DFT results

[HISS] TiAu5 in P-62m: lowest optical phonon at the zone centre (negative if imaginary) = 53.01 cm⁻¹
[DFT-PBEsol] Be2Cd3Se5 in R3m: elastic constant C13 = 41.62 GPa, elastic constant C33 = 126.2 GPa, elastic constant C44 = 16.42 GPa, Poisson's ratio (Hill average) = 0.344, longitudinal speed of sound in a polycrystal = 3.970 km/s, transverse speed of sound in a polycrystal = 1.934 km/s
[N12] TaVIr2O8 in Immm, -1% (001) biaxial strain: net moment = 0.0 μB/atom
[DFT (LDA)] CdTiTeO6 in P312, on the lattice of MgTiTeO6: mean electronic relative permittivity = 4.983, long-wavelength refractive index (mean over directions) = 2.232, birefringence (extraordinary less ordinary index) = -0.296